Calculated properties

intermetallic PdGaAl (space group I4mm)
functional: DFT (PBEsol)
E$_{form}$: -0.55 eV per atom

W$_{4}$TeS$_{7}$ (space group Pm)
functional: r2SCAN+D3(BJ)
E$_{form}$: -0.74 eV per atom

Fr2HgF2Cl2 (space group I4/mmm)
functional: PET-MAD-S 1.6 (machine-learned potential)
E$_{form}$: -2.08 eV per atom

intermetallic MnAl$_{3}$ (space group P4$_{2}$/mnm)
functional: r2SCAN meta-GGA
remark: doubtful: it includes the strain energy of another functional's geometry
E$_{form}$: -0.14 eV per atom
measured: MnAl3 (phase not stated): formation enthalpy = -15.3 kcal/mol (298 K)